Simulation summary

rev-vdW-DF2 predicts that N absorbed interstitially just under the Sc-terminated ScSi(010) surface (axes c < a < b, the most weakly bound atom of an adsorbed layer of 5.2 N atoms/nm² (3 per cell), with the others left on the surface, most stable site 2.15 to 4.3 Å deep) has a N vib. freq. (fixed host, min. of 3 modes) of 354 cm-1, a vibrational wavenumber of N in the frozen host (intermediate mode of three) of 467 cm-1 and a frozen-host frequency of the hardest of the three vibrational modes of the nitrogen atom of 523 cm-1.